First-principles data

According to rVV10, BiSbTe3 (P2/m) has a mean atomic volume of 35 Å³/atom.
According to r²SCAN, Sc2PdCuAl4 (Amm2) (using the Y2PdCuAl4 cell parameters) has an electron-phonon coupling strength λ of 0.252 and an average distance an electron travels between collisions at 300 K of 8.984 nm.
According to PET-MAD-S 1.6+D3(BJ) (machine-learned potential), Rb3At2IBr3Cl3 (Cm) has a formation energy from the elements of -1.4 eV/atom.
According to r²SCAN, Cd4BeSe2Te3 (Imm2) has a lowest zone-center optical phonon frequency (negative if imaginary) of 29.38 cm-1.
According to vdW-DF2, Sr2IrNi (R3m) has a formation energy from the elements of -0.4 eV/atom.
According to HSE06, Ir3Al5 (P2/m) has a formation energy from the elements of -0.7 eV/atom.
According to HSE06, LaNiO4 (P-1) (-2% uniaxial strain parallel to [001]) (remark: doubtful) has a calculated band gap of 2.2 eV.
According to GGA-PBEsol, MgPbTi2O6 (Pmm2) has a B0 of 65 GPa.
According to LDA, La6Ge2SeS3 (C2) has a near-Fermi-level density of states (DOS, window half-width ≈ 0.4 eV) of 0.394 states/eV per atom.
According to GGA-PBEsol, SnSi3 (Cm) ((001) biaxial strain, ε = +3%) has a lowest zone-center optical phonon frequency (negative if imaginary) of 59.15 cm-1.
According to GGA-PBEsol, GeSi4 (I-4m2) (remark: without LO-TO splitting) has a top zone-centre optical mode of 493 cm-1.
At the PET-OMat-S (machine-learned potential) level, W2Ge3 (I4/mmm) shows a lowest zone-center optical phonon frequency (negative if imaginary) of 76.77 cm-1.
At the PET-OMat-S+D3(BJ) (machine-learned potential) level, Li6Br2ICl3 (P1) shows a B0 of 24 GPa.
According to MVS, Eu4O4SeS (C2/m) has a near-Fermi-level density of states (DOS, window half-width ≈ 0.4 eV) of 0.623 states/eV per atom, a degree of spin polarisation around EF of 96.15 % and a largest local magnetic moment (spin contribution) of 5.995 μB.
According to GGA-PBEsol, chromium mononitride (P63mc) has a near-Fermi-level density of states (DOS, window half-width ≈ 0.4 eV) of 0.629 states/eV per atom.
According to mBEEF, Sr2Ag2SiGe (P4mm) has a calculated band gap of 0.0 eV.
At the HSEsol level, Mn2AsPSe8 (P-1) shows a largest local magnetic moment (spin contribution) of 3.497 μB.
At the LDA level, Sr6ZrO8 (Fm-3m) (+4.5% uniaxial strain parallel to [111]) shows a calculated Eg (direct) of 3.438 eV.
At the GGA-PBEsol level, Mn4Fe2AlPb (I4/mmm) shows a formation energy from the elements of 0.3 eV/atom.
At the r2SCAN+rVV10 level, Mg2SiGeSb4 (I-4) shows a conduction-band effective mass of 0.37 mₑ.
According to r²SCAN, CsIrS2 (P63/mmc) has a formation energy from the elements of -0.8 eV/atom.
According to PET-OMAD-S (machine-learned potential), TaVCu6Zn4 (I4/mmm) (+2.4% shear strain between [110] and [001]) has a strain energy per atom of 2.255 meV atom⁻¹ and a shear stress τ of 2.364 GPa.
According to GGA-PBEsol, Ti4WRu (P4/mmm) has a near-Fermi-level density of states (DOS, window half-width ≈ 0.2 eV) of 1.455 states/eV per atom, an orientationally averaged unscreened plasma frequency of 4.712 eV, an unscreened plasma energy in the basal plane of 5.246 eV, a Drude ħω_p (c-axis component) of 3.400 eV, a directionally averaged resistivity–mean free path product of 7.114 10⁻¹⁶ Ω m² and a basal-plane ρλ of 5.800 10⁻¹⁶ Ω m².
At the r²SCAN level, MgLa2VO6 (R-3) shows a lowest zone-center optical phonon frequency (negative if imaginary) of 48.87 cm-1.